r2SCAN+rVV10 predicts that the etch step *Ti + *OH + HF(g) + HF(g) → *Ti-F + HF(g) + H2O(g) (HF turning OH into H2O, with a second HF as the proton's relay, with its F going to Ti) on tetragonal-phase SrTiO3(001), SrO-terminated and hydroxylated (3.3 Sr–OH–Sr bridges and 3.3 lattice OH per nm²) (simulation cell with a 1.21 nm² cross-section parallel to the surface) (remark: the surface is metastable, as it has a lower form) has an equilibrium length of the newly formed Ti-F bond in the optimized product structure of 2.12 angstrom.